AgAlGeSe4 (space group I-4) was studied in DD-RSH-CAM with spin-orbit coupling, where its calculated excess of the least direct gap over the band gap by DD-RSH-CAM equals 0.00 eV.
Within DD-RSH-CAM with spin-orbit coupling, demicheleite-(Br) (BiSBr) is found to have a calculated excess of the least direct gap over the band gap by DD-RSH-CAM of 0.07 eV.
MgICl (space group #164) was studied in DD-RSH-CAM with spin-orbit coupling, where its calculated excess of the least direct gap over the band gap by DD-RSH-CAM equals 0.00 eV.
Within DD-RSH-CAM with spin-orbit coupling, PbBr2 (space group #164) is found to have a calculated excess of the least direct gap over the band gap by DD-RSH-CAM of 0.11 eV.
Within DD-RSH-CAM with spin-orbit coupling, NH4K3I4 (space group #217) is found to have a calculated excess of the least direct gap over the band gap by DD-RSH-CAM of 0.00 eV.
ZnBeS2 (space group I-42d) was studied in DD-RSH-CAM with spin-orbit coupling, where its calculated excess of the least direct gap over the band gap by DD-RSH-CAM equals 0.00 eV.
MgAl2Se4 (space group #166) was studied in DD-RSH-CAM with spin-orbit coupling, where its calculated excess of the least direct gap over the band gap by DD-RSH-CAM equals 0.00 eV.